r2SCAN meta-GGA gives Ta5Mn3 (P4/mmm) a calculated band gap with spin-orbit coupling of 0.00 eV.

r2SCAN meta-GGA predicts that CuMo3O10·H2O (Pnma) has a nearest neighbours (O–H) of 0.98 Å, a nearest neighbours (Mo–O) of 1.70 Å and a nearest neighbours (Cu–O) of 1.91 Å.

r2SCAN+rVV10 gives C11H12N4O3S (P-1) a bulk over shear modulus of 3.17, a longitudinal sound speed of 3.93 km/s, a transverse sound speed of 1.85 km/s, a mean sound speed of 2.09 km/s, a Debye temperature of 294 K and a minimum lattice thermal conductivity of 0.95 W/(m K).

r2SCAN meta-GGA gives CaSbF5 (P21/c) a quadrupole coupling size (Sb) of 385 MHz and a highest NQR line (Sb) of 115 MHz.

r2SCAN+rVV10 predicts that Cs2KTaTe4 (I-42m) has a volume of 43.6 Å³ per atom.

r2SCAN meta-GGA predicts that In5La5Zn2 (C2/m) has a permittivity at 633 nm (ε1) of -2.5 and a permittivity at 633 nm (ε2) of 25.

r2SCAN meta-GGA gives Nb4Ta3W4 (C2/m) an interband ε2 (0.5 eV) of 82, an interband ε2 (0.75 eV) of 33, an interband ε2 (1 eV) of 21, an interband ε2 (1.25 eV) of 18, an interband ε2 (1.5 eV) of 19 and an interband ε2 (2 eV) of 21.

r2SCAN meta-GGA predicts that AlSc7 (Fm-3m) has an interband ε2 (0.5 eV) of 91, an interband ε2 (0.75 eV) of 65, an interband ε2 (1 eV) of 40, an interband ε2 (1.25 eV) of 31, an interband ε2 (1.5 eV) of 22 and an interband ε2 (2 eV) of 11.

HSE06 hybrid DFT predicts that Cl6TiTlV (C2/c) has a calculated band gap of 2.23 eV.

r2SCAN meta-GGA predicts that Cu5MgSc4 (P4/mmm) has a shear modulus of 43.0 GPa, a Young's modulus of 111 GPa, a Poisson ratio of 0.29, a density of 5.20 g/cm³, a hydrostatic bulk modulus of 89.2 GPa and a universal anisotropy index of 0.45.

r2SCAN meta-GGA predicts that As2Ni (Pbca) has a mean Bader charge (Ni) of 0.09 e and a mean Bader charge (As) of -0.04 e.

r2SCAN meta-GGA gives F7IrLa (P2_1/c) a field gradient Vzz (La) of -10.2 ×10²¹ V/m², a field gradient's asymmetry (La) of 0.59, a quadrupole coupling size (La) of 50.8 MHz and a highest NQR line (La) of 10.5 MHz.